compound, symmetry, functional, remark, result
tetragonal NiPt2Pd, P4/mmm, DFT-HSE06, -, density of electronic states g(E) within roughly 0.2 eV on either side of the Fermi level 0.565 states/eV per atom; spin polarisation near the Fermi level -45.93 %; maximum site-projected spin moment 1.354 μB
tetragonal YRh3P, I4mm, DFT-r2SCAN, without LO-TO splitting, top zone-centre optical mode 464 cm⁻¹
CdFe2SiP, I4mm, vdW-DF-cx, -, V/N 13.7 Å^3/atom
orthorhombic P2S2Se, Immm, DFT-PBEsol, -, V/N 18.0 Å^3/atom